Simulation summary

r²SCAN+rVV10 predicts that Al0.67Sc0.33N:Ga (8.33 cat%), layered hexagonal structure with the layers fixed flat (on a wurtzite-phase (0001) template at -2% epitaxial strain, single quasirandom Al28Sc16Ga4N48 supercell) (remark: not checked against measurements) has an energy difference from the wurtzite film, E − E_film(wurtzite) of 392.4 meV per formula unit.
r²SCAN with half a core hole predicts that an O atom (neighbours Ga at 1.84 Å (which has 4 O), Zn at 1.94 Å (4 O), Ga at 1.97 Å (5 O)) in amorphous In-Ga-Zn oxide (In:Ga:Zn = 2:2:1) (defect-free, quenched sample 2, 1 eV broadening, energy scale calibrated to ZnO's measured peak) (remark: such values missed their lab check; a learned potential made the glass) has an O K-edge absorption onset at a cross section of 0.25 Mb of 532.35 eV, an O K-edge XAS centroid (528–548 eV) of 538.77 eV, a location of the 1st of 3 maxima in the O K-edge absorption cross-section of 534.7 eV, an O K-edge absorption peak energy (2nd of 3 peaks) of 536.7 eV and an E_peak (O K-edge absorption, peak 3 of 3) of 539.2 eV.
PBE0-D3(BJ)//ωB97X-D3(BJ) gives the gas-phase dissociative ionization e⁻ + TaEtCl3 → TaEtCl2 + Cl⁺ + 2 e⁻ (remark: not checked against measurements; a ground state's spin is unsure) an E_th (thermochemical, 0 K) of 17.63 eV.
transition-state theory on r²SCAN+rVV10 (no better than guessing on published processes) gives the initial uptake of isopropoxodimethylaluminium after the inhibitor aniline (100 Pa; a layer with a one-molecule gap in each cell wherever it stays) on bare Ru(0001) surface relative to amorphous Al2O3 with 7.2 OH nm⁻² (precursor pressure of 10 Pa) (remark: this method missed its lab check on sticking probabilities; first steps on ideal surfaces, not a film's selectivity; one patch of a glass that a learned potential made; the slab has a lower form; this approach missed its lab check on selectivity; uptake on Ru(0001) may be too high) a log10 of the uptake rate ratio of Ru(0001) to Al2O3 at 150 °C of 0.0.